the reaction Ti(N(CH3)2)4* → Ti(N(CH3)2)3* + N(CH3)2* on Si/Ti-terminated Ti5Si3(0001)
functional: r²SCAN+rVV10//rev-vdW-DF2
remark: the same calculation in rev-vdW-DF2 missed its lab check; run without spin, with rev-vdW-DF2's change with spin added; the program warned about an electronic state
activation energy from the adsorbed reactant: 0.78 eV
transition-state energy relative to the gas-phase reactant: -2.81 eV

Si3H8(ads) → SiH3SiHSiH3(ads) + H(ads) over Cl-precovered (7.2 per nm²) Ru/Si-terminated RuSi(110) of the CsCl type, slab area 0.97 × 10⁻¹⁴ cm² per cell
functional: optB88-vdW//rev-vdW-DF2
remark: the same calculation in rev-vdW-DF2 missed its lab check on clean surfaces' barriers; the surface itself rearranges; the layer rearranges into a higher form than its reference, and a lower one may exist; it may split as it lands; the barrier may be too high, as the path starts above the reactants' lowest state
activation energy from the adsorbed reactant: 0.91 eV

reaction Mo(CH2CHCH2)Cp(CO)2* → Mo(CH2CHCH)Cp(CO)2* + H* on Mo(110) precovered with 11.4 O per nm², slab area 1.75 × 10⁻¹⁴ cm² per cell
functional: r²SCAN+rVV10//rev-vdW-DF2
remark: the same calculation in rev-vdW-DF2 missed its lab check on clean surfaces' barriers; the layer rearranges into a higher form than its reference, and a lower one may exist; the layer has a lower arrangement that the search missed
activation energy from the adsorbed reactant: 0.52 eV

CH3CHCHC(ads) → CH2CHCHC(ads) + H(ads) on HfSi(210) (Si termination, b < c < a setting)
functional: optB88-vdW//rev-vdW-DF2
remark: the same calculation in rev-vdW-DF2 missed its lab check
activation energy from the adsorbed reactant: 0.92 eV

the reaction Si2H6* → 2 SiH3* on Si-terminated CoSi2(111) precovered with 3.4 acac per nm², 1.49 nm² cell, acac: acetylacetonate
functional: RPBE//rev-vdW-DF2
remark: the layer has a lower arrangement that the search missed; the barrier may be too high, as the path starts above the reactants' lowest state; the surface itself rearranges; the layer rearranges into a higher form than its reference, and a lower one may exist; the barrier may be too low, as DFT didn't follow the whole path; the reactant is unbound in this method, so this means little
activation energy from the adsorbed reactant: 2.75 eV

*Hf(NH)Br3 → *HfNBr3 + *H on the Hf/N-terminated HfN(100) facet
functional: RPBE//rev-vdW-DF2
activation energy from the adsorbed reactant: 1.85 eV

SiHCl3(ads) → SiHCl2(ads) + Cl(ads) over Cp-precovered (1.9 per nm²) Co/Si-terminated CoSi(100), slab area 1.56 × 10⁻¹⁴ cm² per cell
functional: RPBE//rev-vdW-DF2
remark: DFT didn't follow the whole path; the reactant is unbound in this method, so this means little
activation energy from the adsorbed reactant: 0.53 eV

Si2Cl6* → SiCl2SiCl3* + Cl* on Si-terminated IrSi(011) (b < a < c) with 10.2 P nm⁻² preadsorbed, slab area 1.57 × 10⁻¹⁴ cm² per cell
functional: rev-vdW-DF2
remark: this method missed its lab check on clean surfaces' barriers; the saddle has no imaginary mode on a rigid slab; DFT didn't follow the whole path
activation energy from the adsorbed reactant: 0.63 eV
transition-state energy relative to the gas-phase reactant: 0.07 eV

reaction Al(N(CH3)2)2(iPr-amd)* → Al(N(CH3)2)2* + iPr-amd* on Al-terminated NiAl(100), iPr-amd: N,N'-diisopropylacetamidinate
functional: r²SCAN+rVV10//rev-vdW-DF2
remark: the same calculation in rev-vdW-DF2 missed its lab check
activation energy from the adsorbed reactant: 0.84 eV
transition-state energy relative to the gas-phase reactant: -2.44 eV

conversion of adsorbed HCOOH to adsorbed CHOH plus adsorbed oxygen on Ru(0001) covered beforehand by 1.3 COD per nm², 1.59 nm² cell, cod: 1,5-cyclooctadiene
functional: r²SCAN+rVV10//rev-vdW-DF2
remark: the same calculation in rev-vdW-DF2 missed its lab check on clean surfaces' barriers
activation energy from the adsorbed reactant: 0.64 eV

PFO* → PF* + O* on Pt(111)
functional: rev-vdW-DF2
remark: this method missed its lab check
activation energy from the adsorbed reactant: 1.90 eV

Si2Cl6* splitting into 2 SiCl3* on Si-terminated TaSi2(10-12) precovered with 11.8 Si per nm², slab area 1.53 × 10⁻¹⁴ cm² per cell
functional: optB88-vdW//rev-vdW-DF2
remark: the same calculation in rev-vdW-DF2 missed its lab check on clean surfaces' barriers
activation energy from the adsorbed reactant: 1.53 eV
transition-state energy relative to the gas-phase reactant: 0.66 eV
transition-state energy relative to that on the clean surface, both referenced to the gas phase: 0.66 eV